DFT results

N substituting for Si at the C54-TiSi2(111)/Si(001) interface, 1.12×10¹⁴ per cm² by hybrid DFT (HSE06) (remark: another sort of site lies lower; a coarse k-mesh; an idealized interface; the same calculation in r2SCAN failed its lab check) -> shift of the electron barrier (doped less clean) 0.10 eV
interfacial indium impurity on silicon lattice sites, Ti5Si3(0001) on Si(111), 1.95×10¹⁴ per cm² by DFT (r2SCAN) (remark: another sort of site lies lower; an idealized interface; this method failed its lab check) -> shift of the electron barrier (doped less clean) 0.02 eV